| Compound | Space group | Case | Theory | Remark | E_f [eV] |
|---|---|---|---|---|---|
| ScGaAlN3 | Cmc2_1, orthorhombic | neutral N-site vacancy (VN) (next to 2 Al and 2 Ga), 24-atom cell, chemical potentials of the pure elements | DFT-PBEsol | - | 4.18 |
| W2Mo5 | I4/mmm, tetragonal | neutral W-on-Mo antisite (WMo) (next to 8 W), 35-site supercell, μ_W at the W-rich limit | SevenNet-l3i5 (machine-learned potential) | - | 0.03 |
| Pt5Ni6 | P1, triclinic | neutral Pt-on-Ni antisite (PtNi) (site 5 of 6), 33-site supercell, μ_Ni at the Ni-rich limit | hybrid DFT (HSE06) | doubtful: it includes the strain energy of another functional's geometry | 0.89 |
| Hf2GaC | R3m, rhombohedral | neutral Hf-on-Ga antisite (HfGa), 28-atom cell, chemical potentials of the pure elements | DFT (LDA) | doubtful: it includes the strain energy of another functional's geometry | 1.71 |
| Ga3Al3P5As | P2, monoclinic | neutral P-site vacancy (VP) (site 2 of 3), 24-atom cell, chemical potentials of the pure elements | hybrid DFT (HSE06) | doubtful: it includes the strain energy of another functional's geometry | 4.08 |
| SrMg7Al5 | Cm, monoclinic | neutral Al-on-Mg antisite (AlMg) (next to 4 Al, 9 Mg and 1 Sr), 26-atom cell, chemical potentials of the pure elements | DFT (r2SCAN) | - | 0.20 |
| In3Ga3Al2Sb8 | Cm, monoclinic | neutral Ga-site vacancy (VGa) (site 1 of 3), 48-atom cell, chemical potentials of the pure elements | PBEsol+D3(BJ) | doubtful: it includes the strain energy of another functional's geometry | 1.91 |
| CaMg2PAs | P3m1 | neutral P-on-As antisite, 45-atom cell, from the pure elements | PET-OMat-S (machine-learned potential) | - | -0.09 |
| Pd2SnTe3Se3 | Cm | neutral Pd vacancy (site 1 of 2), 27-atom cell, from the pure elements | PET-OMAD-S (machine-learned potential) | doubtful: the cell, or its vacuum, may be too small for this result | 1.55 |
| Sc12FeAl3 | P4/mmm, tetragonal | neutral Fe-on-Al antisite (FeAl) (site 2 of 2), 32-atom cell, chemical potentials of the pure elements | DFT-PBEsol | - | 1.86 |
| SrCaCu2P2 | P-3m1, trigonal | neutral Ca-on-Cu antisite (CaCu), 24-atom cell, chemical potentials of the pure elements | DFT-PBEsol | - | 1.62 |
| KFeSSe | P2, monoclinic | neutral K-site vacancy (VK) (site 1 of 2), 48-atom cell, chemical potentials of the pure elements | MACE-MPA-0 (machine-learned potential) | - | 2.06 |